Th2CoN3 (Immm), (100) surface, 7.0 Å film / GGA-PBEsol / magnetic moment 0.1 μ_B/atom
Li2VAlO4 (Pmmn), (100) surface, 10.1 Å film / PBE+U / magnetic moment 0.2 μ_B/atom
Fe$_{2}$CoNi (I$\bar{4}$m2), (100) surface plane, 5.3 Å thin film / GGA-PBE / magnetic moment 2.0 μ_B/atom
MgCdCu$_{2}$O$_{4}$ (Pm) / GGA-PBEsol / magnetic moment 0.2 μ_B/atom